defect chalcopyrite cadmium gallium telluride | r2SCAN+rVV10 | net magnetic moment μ 0.00 Bohr magnetons per atom
RaGa$_2$ in P6/mmm, hexagonal | DFT-r2SCAN | net magnetic moment μ 0.00 Bohr magnetons per atom
SnBrF in Pna2$_1$, orthorhombic | r2SCAN+rVV10 | net magnetic moment μ 0.00 Bohr magnetons per atom
Zr4HI5 in C2/m | optB86b-vdW | net magnetic moment μ 0.00 Bohr magnetons per atom